DFT results

Crystal  Space group  System  Method  Remark  Result
cubic rhodium silicide  P213, no. 198  freestanding [100]-oriented nanowire, 1.69 nm in diameter,, 82 atoms per unit cell, composition Rh41Si41, T = 300 K, transport along the wire axis  r²SCAN  not checked against measurements; partly reconstructed from the ideal cut  ballistic conductance 2.74 G₀; ballistic conductance per cross-sectional area 0.0945 ×10¹⁵ S/m²; ratio to the bulk's ballistic conductance per area 0.988; ratio to the bulk's conductivity (at the same constant relaxation time) 0.370
cubic OsAl  Pm-3m, no. 221  freestanding [100]-oriented nanowire, 1.17 nm in diameter,, 24 atoms per unit cell, composition Al12Os12, T = 300 K, transport along the wire axis  r²SCAN  not checked against measurements; magnetic here, unlike the bulk, perhaps spuriously; functionals differ widely on its moments  ballistic conductance 12.0 G₀; ballistic conductance per cross-sectional area 0.864 ×10¹⁵ S/m²; ratio to the bulk's ballistic conductance per area 0.687; ratio to the bulk's conductivity (at the same constant relaxation time) 0.452; share of the ballistic conductance in the majority spin channel 48 %